First-principles data

We ran r2SCAN on ordered In0.5Al0.5N [P3m1] (-1.5% uniaxial strain along [0001]) and found that its energy relative to the unstrained cell is 2.668 meV/atom and its uniaxial stress, positive in tension is -3.977 GPa.
When ordered Hg0.8Zn0.2S [I-4m2] (-0.5% uniaxial strain along [100]) is calculated with vdW-DF-cx, the energy relative to the unstrained cell is 0.078 meV/atom and the uniaxial stress, positive in tension is -0.205 GPa.
We ran r2SCAN on Na3Ag2AuF6 [C2/m] (+1.6% biaxial strain in the (001) plane, other dimensions held) and found that its energy relative to the unstrained cell is 1.685 meV/atom and its mean in-plane stress, positive in tension is 1.079 GPa.
We ran PET-OMAD-S (machine-learned potential) on ordered Ga0.5Al0.5N [Pmmn] (+3% shear strain between [010] and [001]) and found that its energy relative to the unstrained cell is 5.947 meV/atom and its shear stress is 7.208 GPa.